{"compound": "trigonal CsGeSiH", "space_group": "P3m1", "method": "G0W0@r2SCAN (with r2SCAN's spin-orbit coupling added)", "computed least direct gap by G0W0 with spin-orbit coupling [eV]": 2.12, "computed excess of the least direct gap over the band gap by G0W0 with spin-orbit coupling [eV]": 0.00}
{"compound": "trigonal SnIF", "space_group": "P3m1", "method": "G0W0@r2SCAN (with r2SCAN's spin-orbit coupling added)", "computed least direct gap by G0W0 with spin-orbit coupling [eV]": 3.18, "computed excess of the least direct gap over the band gap by G0W0 with spin-orbit coupling [eV]": 0.33}
{"compound": "rhombohedral WBa3O6", "space_group": "R-3", "method": "G0W0@r2SCAN (with r2SCAN's spin-orbit coupling added)", "computed least direct gap by G0W0 with spin-orbit coupling [eV]": 4.81, "computed excess of the least direct gap over the band gap by G0W0 with spin-orbit coupling [eV]": 0.20}
{"compound": "monoclinic Hg3Rb2Se4", "space_group": "Cm", "method": "G0W0@r2SCAN (with r2SCAN's spin-orbit coupling added)", "computed least direct gap by G0W0 with spin-orbit coupling [eV]": 1.68, "computed excess of the least direct gap over the band gap by G0W0 with spin-orbit coupling [eV]": 0.08}